Simulation summary

formula  space group  functional  result
α-Co2P2O7  P21/c  r²SCAN+U  mean Bader charge (Co) 1.50 e; mean Bader charge (P) 3.89 e; mean Bader charge (O) -1.54 e
C<sub>13</sub>H<sub>15</sub>NO<sub>5</sub>  P-1, triclinic  r²SCAN+rVV10  mean Bader charge (C) 0.40 e; mean Bader charge (H) 0.14 e; mean Bader charge (O) -1.23 e; mean Bader charge (N) -1.15 e
RhPt<sub>4</sub>Zn<sub>5</sub>  P4/mmm, tetragonal  r²SCAN  mean Bader charge (Rh) -0.48 e; mean Bader charge (Pt) -0.68 e; mean Bader charge (Zn) 0.64 e
Rb<sub>3</sub>Li<sub>2</sub>PdF<sub>9</sub>  P-3m1, trigonal  r²SCAN  mean Bader charge (Rb) 0.91 e; mean Bader charge (Li) 0.91 e; mean Bader charge (Pd) 1.86 e; mean Bader charge (F) -0.71 e
LiYBe2H8  P-3m1  r²SCAN  mean Bader charge (Li) 0.89 e; mean Bader charge (Y) 2.08 e; mean Bader charge (Be) 1.63 e; mean Bader charge (H) -0.78 e
LiSiF5  C2/c  r²SCAN  mean Bader charge (Li) 0.92 e; mean Bader charge (Si) 3.42 e; mean Bader charge (F) -0.87 e
Fe<sub>3</sub>Ni<sub>4</sub>Ir  C2/m, monoclinic  r²SCAN  mean Bader charge (Fe) 0.44 e; mean Bader charge (Ni) -0.14 e; mean Bader charge (Ir) -0.77 e
Sc4Ir2PtZn  R-3m  r²SCAN  mean Bader charge (Sc) 1.62 e; mean Bader charge (Ir) -2.08 e; mean Bader charge (Pt) -1.72 e; mean Bader charge (Zn) -0.58 e
Ni<sub>2</sub>V<sub>8</sub>O<sub>15</sub>  C2/c, monoclinic  r²SCAN+U  mean Bader charge (Ni) 1.32 e; mean Bader charge (V) 2.02 e; mean Bader charge (O) -1.25 e
CaY<sub>3</sub>Ir  P2<sub>1</sub>/m, monoclinic  r²SCAN  mean Bader charge (Ca) 1.05 e; mean Bader charge (Y) 0.69 e; mean Bader charge (Ir) -3.10 e
AgFe<sub>2</sub>S<sub>3</sub>  P2<sub>1</sub>/c, monoclinic  r²SCAN  mean Bader charge (Ag) 0.49 e; mean Bader charge (Fe) 1.09 e; mean Bader charge (S) -0.89 e
Y<sub>4</sub>Rh<sub>2</sub>Ir  R-3m, rhombohedral  r²SCAN  mean Bader charge (Y) 1.55 e; mean Bader charge (Rh) -2.10 e; mean Bader charge (Ir) -1.99 e
Sc<sub>2</sub>Pt<sub>2</sub>Ga<sub>3</sub>Sn  Cm, monoclinic  r²SCAN  mean Bader charge (Sc) 1.59 e; mean Bader charge (Pt) -1.72 e; mean Bader charge (Ga) 0.09 e; mean Bader charge (Sn) 0.00 e
Sr<sub>2</sub>CoO<sub>4</sub>  P1, triclinic  r²SCAN+U  mean Bader charge (Sr) 1.60 e; mean Bader charge (Co) 1.74 e; mean Bader charge (O) -1.23 e
Cs<sub>2</sub>LiYF<sub>6</sub>  Fm-3m, cubic  r²SCAN  mean Bader charge (Cs) 0.91 e; mean Bader charge (Li) 0.94 e; mean Bader charge (Y) 2.35 e; mean Bader charge (F) -0.85 e
C15 HfCo<sub>2</sub>  -  r²SCAN  mean Bader charge (Hf) 1.42 e; mean Bader charge (Co) -0.71 e
MgTi<sub>11</sub>O<sub>20</sub>  Pm, monoclinic  r²SCAN+U  mean Bader charge (Mg) 1.77 e; mean Bader charge (Ti) 2.21 e; mean Bader charge (O) -1.30 e
ordered AgAlTe<sub>1.5</sub>S<sub>0.5</sub>  C2, monoclinic  r²SCAN+rVV10  mean Bader charge (Ag) 0.24 e; mean Bader charge (Al) 2.10 e; mean Bader charge (Te) -1.10 e; mean Bader charge (S) -1.39 e
Sc<sub>4</sub>Co<sub>3</sub>Ir  Pmmm, orthorhombic  r²SCAN  mean Bader charge (Sc) 1.48 e; mean Bader charge (Co) -1.30 e; mean Bader charge (Ir) -2.03 e
WNiIr<sub>2</sub>  Pmmm, orthorhombic  r²SCAN  mean Bader charge (W) 1.12 e; mean Bader charge (Ni) 0.18 e; mean Bader charge (Ir) -0.65 e
Rb<sub>2</sub>Sn<sub>2</sub>O<sub>3</sub>  R-3m, rhombohedral  r²SCAN  mean Bader charge (Rb) 0.82 e; mean Bader charge (Sn) 1.25 e; mean Bader charge (O) -1.38 e
La5Pt2Sb  I4/mcm  r²SCAN  mean Bader charge (La) 1.21 e; mean Bader charge (Pt) -2.11 e; mean Bader charge (Sb) -1.85 e
KZn4(BO3)3  P2/c  r²SCAN  mean Bader charge (K) 0.90 e; mean Bader charge (Zn) 1.35 e; mean Bader charge (B) 2.41 e; mean Bader charge (O) -1.51 e
C<sub>14</sub>H<sub>13</sub>BN<sub>6</sub>ORuS  P-1, triclinic  r²SCAN+rVV10  mean Bader charge (S) 0.13 e